Simulation summary

Formula, Space group, Functional, Result, measured
MnSO4, P-1, r2SCAN+U, energy above the ground-state hull 85 meV/atom; ρ 3.17 g/cm^3, "MnSO4 (α, Cmcm): density = 3.46 g/cm³ (X-ray density, from lattice constants)"
Ca3Zn2In, Cmmm, r2SCAN, Zn-site Vzz -0.95 ×10²¹ V/m²; EFG asymmetry parameter η at the Zn site 0.04; abs(CQ) for Zn 2.79 MHz; frequency of the uppermost Zn NQR line 0.837 MHz; In-site Vzz 3.71 ×10²¹ V/m²; EFG asymmetry parameter η at the In site 0.18, -
Sc2IrSi2, P4/mbm, r2SCAN, L* (CIELAB colour) 72; color coordinate a* 1; b* 0.00; chroma in the CIE L*a*b* colour space 1, -
CaIrZn2, Cmcm, r2SCAN, unscreened Drude plasma frequency ħω_p 4.18 eV; smallest principal Drude plasma energy ħω_p 3.13 eV; energy of the lowest plasmon mode 10.01 eV; plasmonic quality factor −ε1/ε2 at 633 nm 0.35; opaque-surface solar absorptance α_sol 38 %; fraction of daylight transmitted by a 10-nm-thick film 23 %, -
Cs2U3PuO12, R-3m, r2SCAN+U, formation energy per atom -3.11 eV atom⁻¹, -
MnPtGa, P-62m, r2SCAN, "abs. cross section per particle volume (small sphere in water, 400–700 nm) 16 μm²/μm³; abs. cross section per particle volume (small sphere in water, 700–1350 nm) 7.2 μm²/μm³", -
AlGe, Cmc21, r2SCAN, real permittivity ε′ at 633 nm 12; imaginary part of the dielectric function at 633 nm 9.0, -
SrIr4In2Ge4, I-42m, r2SCAN shifted to the HSE06 gap, calculated absorption onset relative to the band gap 0.48 eV; energy at which direct absorption first reaches 10 per micrometre 1.18 eV; direct optical absorption coefficient α at λ = 589 nm 24 per μm; ideal solar cell efficiency for a 0.5 μm thick absorber with direct absorption only 9.2 %, -
CaScAu2, P4/mmm, r2SCAN, Ca–Au nearest-neighbor distance 3.01 angstrom; Sc–Au nearest-neighbor distance 3.01 angstrom, -
LuCu3Al2, Cmmm, r2SCAN, electronic DOS at the Fermi energy 0.35 per eV per atom, -
Ca2Pd3Sn, R-3m, r2SCAN, rigidity modulus 35.6 GPa; modulus of elasticity 94.5 GPa; Poisson's ratio (μ) 0.33; ρ 7.07 g/cm^3; bulk modulus 90.6 GPa; universal elastic anisotropy (AU) 0.78, -
Ta4Nb5Pd2, P-1, r2SCAN, elastic tensor component C45 1.6 GPa; elastic tensor component C46 -3.0 GPa; elastic tensor component C56 -3.3 GPa, -